A neutral Rb vacancy in RbKBrI (space group P4/mmm) (32-atom cell, from the pure elements) was studied in MACE-MPA-0+D3(BJ) (machine-learned potential), where its formation energy equals 3.51 eV.
Within AM05, substitutional Hf on the Sc site (site 2 of 3) in Sc5YN6 (space group P4/mmm, #123) (site fraction 1/20) (remark: doubtful: it includes the strain energy of another functional's geometry) is found to have a substitution energy of -0.99 eV.
MnPbLi2Cl6 (space group R-3, #148) was studied in DFT (PBEsol), where its conduction-band effective mass equals 1.33 m_0.
MgYCu4 (space group F-43m) was studied in LAK (remark: doubtful: it includes the strain energy of another functional's geometry), where its heat of formation equals -0.19 eV/atom.
NiCoNb2Hf2Ge4 (space group Cm, #8) was studied in vdW-DF3-opt2, where its N(E) within ~0.4 eV of EF equals 0.565 states/eV per atom.
The neutral Ga vacancy (site 5 of 5) in Ga5InSb6 (space group P3m1, #156) (36-atom host supercell) was studied in r2SCAN+D4 (remark: doubtful: the moment doesn't fit the electron count, so bands are partly filled on this k-mesh), where its calculated ε(lowest unoccupied) − ε(highest occupied) equals 0.000 eV.
Neutral antisite Al on the Rh sublattice in Al4CoRhRu2 (space group R-3m, #166) (32-atom host supercell) was studied in r2SCAN+rVV10, where its N(E) within ~0.4 eV of EF equals 0.293 states/eV per atom.
Within OFR2, a neutral Sb interstitial in In3GaSb4 (space group C2) (24-atom cell, from the pure elements) (remark: doubtful: it includes the strain energy of another functional's geometry) is found to have a formation energy of 0.71 eV.
Within r2SCAN meta-GGA, substitutional Os on the Fe site (next to 3 Co, 7 Fe and 4 Ga) in Ga2CoFe4 (space group R-3m, #166) (site fraction 1/16) is found to have a cell length a of 4.109 Å, a lattice parameter c of 17.58 Å, an avg. dopant–NN distance (14 neighbors) of 2.704 Å and a change in average atomic volume of 1.004 %.
Within HSE06 hybrid DFT, the neutral F interstitial in Ge15C (space group P1, #1) (C-rich case, periodic cell with 32 atoms) (remark: doubtful: it includes the strain energy of another functional's geometry) is found to have a formation energy of -1.22 eV.
Within AM05, MoNb3N4 (space group Amm2, #38) is found to have a N(E) within ~0.4 eV of EF of 0.300 states/eV per atom.
Substitutional Fe on the Mn site in PdMnTe (space group R3m, #160) (site fraction 1/8) was studied in r2SCAN meta-GGA (remark: doubtful: it includes the strain energy of another functional's geometry), where its substitution energy equals 1.45 eV.
Bi substituting for Ge (site 1 of 3) in Ca2Zn3GaGe4 (space group C222) (1 in 12) was studied in r2SCAN meta-GGA, where its cell length a equals 6.280 Å, its b lattice parameter equals 6.238 Å, its lattice parameter c equals 10.33 Å, its avg. dopant–NN distance (4 neighbors) equals 2.798 Å and its change in average atomic volume equals 3.209 %.
The (10-10) surface of InSbSe2 (space group R-3m) (12.0 Å film) was studied in HSE06 hybrid DFT, where its calculated band gap equals 0.49 eV.
Within rev-vdW-DF2, Sn2TaS2Se4 (space group P3m1, #156) is found to have a N(E) within ~0.4 eV of EF of 0.298 states/eV per atom.
Si substituting for Sb in CsKAgSb (space group P21/m) (1 in 8) was studied in r2SCAN meta-GGA, where its net spin magnetic moment per cell equals 1 Bohr magnetons and its maximum spin magnetic moment on a single atom equals 0.262 Bohr magnetons.
Within r2SCAN meta-GGA, Al substituting for Sn (site 2 of 3) in La2IrSn8 (space group Cmmm) (1 in 24) is found to have a cell length a of 6.721 Å, a b lattice parameter of 6.722 Å, a lattice parameter c of 12.45 Å, an avg. dopant–NN distance (12 neighbors) of 3.303 Å and a change in average atomic volume of -0.881 %.
Substitutional Sr on the Sc site (next to 2 As, 3 P and 1 Sb) in Sc6P3As2Sb (space group P-1, #2) (site fraction 1/18) was studied in PET-OMat-S (machine-learned potential), where its substitution energy equals 1.62 eV.
The (100) surface of Cs3TaO4 (space group I-42m) (6.1 Å film) was studied in r2SCAN+D3(BJ)-ATM, where its calculated band gap equals 3.53 eV.
Within DFT (PBEsol), triclinic CaGe2O5 is found to have a strong-absorption onset (α = 10 μm⁻¹) of 4.359 eV, a 589 nm reflectivity of 11.89 %, a refractive index at a wavelength of 589 nm of 2.052, an extinction coefficient at 589 nm of 0.000, a refractive index at a wavelength of 193 nm of 2.332 and an extinction coefficient at 193 nm of 0.595.
A (1 0 1) slab of Pt3Co4 (space group I4/mmm, #139) (film 7.9 angstroms in thickness) was studied in DFT (PBEsol), where its work function equals 4.90 eV.
Within r2SCAN meta-GGA, NbTiSb (space group P4/nmm, #129) is found to have an atomic volume of 18.7 A^3/atom.
Within DFT (PBEsol), substitutional P on the Bi site in BiNiLaBaO6 (space group Cm, #8) (site fraction 1/4) (remark: doubtful: the moment doesn't fit the electron count, so bands are partly filled on this k-mesh) is found to have a net spin magnetic moment per cell of 2.584 Bohr magnetons and a maximum spin magnetic moment on a single atom of 0.742 Bohr magnetons.
A (0 1 0) slab of Sc2S3 (space group Fddd, #70) (film 5.1 angstroms in thickness) was studied in PET-MAD-S 1.6 (machine-learned potential), where its surface formation energy equals 0.54 J/m².
Substitutional Ge on the In site in In2BaSb (space group P4mm, #99) (site fraction 1/16) was studied in DFT (PBEsol), where its N(E) within ~0.4 eV of EF equals 0.337 states/eV per atom.
The (101) surface of MnFe4Ni5 (space group P4/m) (8.9 Å film) was studied in DFT (PBEsol), where its magnetic moment equals 1.72 μB per atom.
Within DFT (PBEsol), a (10-10) slab of Zn2AgAu2Sr (space group P-3m1, #164) (film 3.9 angstroms in thickness) (remark: doubtful) is found to have a N(E) within ~0.2 eV of EF of 0.270 states/eV per atom.
Within r2SCAN+D4, a (11-20) slab of ordered In0.5Ga0.5P (space group P3m1, #156) (film 8.0 angstroms in thickness) is found to have an ionization potential of 5.65 eV.
A (0 1 0) slab of ordered Ga0.6Al0.4P (space group Imm2, #44) (film 9.6 angstroms in thickness) was studied in HSE06 hybrid DFT, where its ionization potential equals 6.06 eV.
A (0 1 0) slab of Ni5Ti (space group Cmmm, #65) (film 10.5 angstroms in thickness) was studied in r2SCAN meta-GGA, where its mean nearest-neighbor separation equals 2.456 Å, its extent of the slab's atomic coordinates along the surface normal equals 8.739 Å and its shortest nearest-neighbor distance equals 2.435 Å.
Within DFT-LDA, a (1 1 0) slab of Pb6S5 (space group C2/m, #12) (film 17.6 angstroms in thickness) is found to have a work function of 3.55 eV.
Cu4NiCa (space group P-6m2, #187) was studied in DFT (PBEsol), where its c33 equals 230.9 GPa, its c44 equals 57.88 GPa and its polycrystalline Poisson's ratio ν (Hill average) equals 0.293.